DFT results

We ran r2SCAN meta-GGA on Mo2SiC in Imm2 and found that its ρ is 8.052 g/cm^3, its avg. NN distance r_NN is 2.157 Å, its unit cell dimension a is 2.983 Å, its cell parameter along the b axis is 7.026 Å, its c lattice constant is 4.566 Å and its average distance from the Mo site to its 2 nearest neighbors is 2.310 Å. When GaAl2N2P in P3m1 (-1.5% uniaxial strain along [11-20]) is calculated with r2SCAN meta-GGA (remark: doubtful), the electron-phonon interaction constant lambda is 0.117 and the mean free path of electrons at 300 K is 51.89 nm.